gas-phase dissociative ionization e⁻ + (SiMeCl2)2 → CH3SiClSiCl2CH3 + Cl⁺ + 2 e⁻, parent molecule: 1,1,2,2-tetrachloro-1,2-dimethyldisilane / r²SCAN-D4//ωB97X-D3(BJ) (remark: not checked against measurements) / thermochemical threshold energy at 0 K: 17.64 eV
the gas-phase dissociative electron attachment e⁻ + RuEt(CO)2 → RuEt(CO)⁻ + CO / ωB97M-V//ωB97X-D3(BJ) (remark: not checked against measurements; unsure, as CCSD(T) disagrees; a ground state's spin is unsure) / thermochemical threshold energy at 0 K: 1.04 eV
H⁻ formation from gaseous CH₂F₂ by electron-induced ion-pair dissociation, leaving CHF₂⁺ / B2GP-PLYP-D3(BJ)//ωB97X-D3(BJ) (remark: not checked against measurements) / thermochemical threshold energy at 0 K: 12.41 eV
gas-phase dissociative electron attachment e⁻ + HfCl(OEt) → HfCl + OEt⁻ / r²SCAN-D4//ωB97X-D3(BJ) (remark: not checked against measurements; the spin-orbit correction may lower a closed shell slightly too much) / thermochemical threshold energy at 0 K: 3.77 eV
gas-phase dissociative ionization e⁻ + InMe2Br → InMeBr⁺ + CH3 + 2 e⁻ / CCSD(T)//ωB97X-D3(BJ) (remark: not checked against measurements) / thermochemical threshold energy at 0 K: 9.50 eV
gas-phase ion-pair formation e⁻ + Rh(iPr-amd) → Rh⁻ + iPr-amd⁺ (rearranged) + e⁻, iPr-amd: N,N'-diisopropylacetamidinato / r²SCAN-D4//ωB97X-D3(BJ) (remark: not checked against measurements; a ground state's spin is unsure; an atom's spin-orbit lowering may be too small) / thermochemical threshold energy at 0 K: 7.66 eV
the gas-phase dissociative electron attachment e⁻ + IrF(CO)2 → Ir(CO)2 + F⁻ / B2GP-PLYP-D3(BJ)//ωB97X-D3(BJ) (remark: not checked against measurements) / thermochemical threshold energy at 0 K: 1.38 eV
dissociative electron capture by gaseous Ru(O)H to give RuO + H⁻ / ωB97M-V//ωB97X-D3(BJ) (remark: not checked against measurements) / thermochemical threshold energy at 0 K: 2.02 eV
the gas-phase dissociative ionization e⁻ + GeEt → Ge + C2H5⁺ + 2 e⁻ / PBE0-D3(BJ)//ωB97X-D3(BJ) (remark: not checked against measurements; an atom's spin-orbit lowering may be too small) / thermochemical threshold energy at 0 K: 10.57 eV
gas-phase dissociative ionization e⁻ + GeH2Et → GeHEt + H⁺ + 2 e⁻ / ωB97M-V//ωB97X-D3(BJ) (remark: not checked against measurements) / thermochemical threshold energy at 0 K: 15.76 eV
dissociative electron attachment to gas-phase SiCl₂(THF) yielding Cl⁻ and SiCl(THF), thf: tetrahydrofuran / ωB97M-V//ωB97X-D3(BJ) (remark: not checked against measurements) / thermochemical threshold energy at 0 K: 0.97 eV
the gas-phase dissociative ionization e⁻ + SOBr → SBr + O⁺ + 2 e⁻ / r²SCAN-D4//ωB97X-D3(BJ) (remark: not checked against measurements) / thermochemical threshold energy at 0 K: 18.61 eV
the gas-phase dissociative ionization e⁻ + MoCl2(CO)2 → MoCl2(CO) + CO⁺ + 2 e⁻ / CCSD(T)//ωB97X-D3(BJ) (remark: not checked against measurements; a ground state's spin is unsure) / thermochemical threshold energy at 0 K: 15.70 eV
C₂HF₃ + H⁺ + 2e⁻ channel in the electron ionization of gas-phase CH₂FCF₂, parent molecule: 1,1,2-trifluoroethyl radical / ωB97M-V//ωB97X-D3(BJ) (remark: not checked against measurements) / thermochemical threshold energy at 0 K: 15.25 eV
gas-phase dissociative electron attachment e⁻ + tBu → CMe2⁻ + CH3, parent molecule: tert-butyl radical / B2GP-PLYP-D3(BJ)//ωB97X-D3(BJ) (remark: not checked against measurements) / thermochemical threshold energy at 0 K: 3.72 eV
gas-phase electron–VO(NH₂) collision process yielding the V(NH₂)⁺ fragment ion, a neutral O atom and 2 free electrons / B2GP-PLYP-D3(BJ)//ωB97X-D3(BJ) (remark: not checked against measurements) / thermochemical threshold energy at 0 K: 12.96 eV
Cl⁻ formation from gaseous Si(SiH₃)Cl₂ by electron-induced ion-pair dissociation, leaving Si(SiH₃)Cl⁺ / r²SCAN-D4//ωB97X-D3(BJ) (remark: not checked against measurements) / thermochemical threshold energy at 0 K: 8.26 eV
gas-phase reaction e + CdO → Cd⁺ + O + 2e / ωB97M-V//ωB97X-D3(BJ) (remark: not checked against measurements; spin-contaminated; the neutral has a lower form) / thermochemical threshold energy at 0 K: 9.63 eV
gas-phase dissociative electron attachment e⁻ + Y(vinyl)Cl2 → Y(vinyl)Cl⁻ (rearranged) + Cl / r²SCAN-D4//ωB97X-D3(BJ) (remark: not checked against measurements) / thermochemical threshold energy at 0 K: 4.64 eV
gas-phase dissociative electron attachment e⁻ + MeNH2 → CH3⁻ + NH2, parent molecule: methylamine / PBE0-D3(BJ)//ωB97X-D3(BJ) (remark: not checked against measurements) / thermochemical threshold energy at 0 K: 3.57 eV
gas-phase dissociative ionization e⁻ + C3H6 → allyl⁺ + H + 2 e⁻, parent molecule: propene, allyl: allyl radical / ωB97M-V//ωB97X-D3(BJ) / thermochemical threshold energy at 0 K: 11.71 eV
gas-phase dissociative ionization e⁻ + AlMe2(NH2) → AlMe(NH2)⁺ + CH3 + 2 e⁻ / PBE0-D3(BJ)//ωB97X-D3(BJ) (remark: not checked against measurements) / thermochemical threshold energy at 0 K: 9.89 eV
the gas-phase dissociative electron attachment e⁻ + AsH2(CF3) → AsH(CF3) + H⁻ / ωB97M-V//ωB97X-D3(BJ) (remark: not checked against measurements) / thermochemical threshold energy at 0 K: 2.35 eV
gas-phase DEA reaction GeCl(OH) + e⁻ → Ge(OH)⁻ + Cl / PBE0-D3(BJ)//ωB97X-D3(BJ) (remark: not checked against measurements) / thermochemical threshold energy at 0 K: 3.62 eV